Crystal  Symmetry  Functional  Calculated band gap [eV]
KBa3SrBi3  P6322  DFT-HSE06  0.00